Computed values

## cubic CaLaCo4 (F-43m, cubic)
r2SCAN results
density of states within about 0.4 eV of the Fermi level: 0.994 states/eV per atom
spin polarisation near the Fermi level: -69.03 %
largest spin moment on one atom: 1.573 μB

## cubic TiTa6W (Pm-3, cubic), Mn_{Ti} center, substitution level 1/4
r2SCAN results
density of states within about 0.4 eV of the Fermi level: 0.893 states/eV per atom
spin polarisation near the Fermi level: 4.13 %
net spin moment of the cell: 3.587 μB
largest spin moment on one atom: 3.492 μB

## tetragonal ReIr4 (I4/m, tetragonal)
PBEsol results
density of states within about 0.4 eV of the Fermi level: 0.862 states/eV per atom
shear modulus (Hill average): 242.7 GPa
Young's modulus (Hill average): 602.6 GPa
elastic constant C11: 674.2 GPa
elastic constant C12: 225.8 GPa
elastic constant C13: 262.9 GPa

## TiWB2 (Pmc21), neutral Ti-on-W antisite, 32-atom cell
LDA results
density of states within about 0.4 eV of the Fermi level: 0.240 states/eV per atom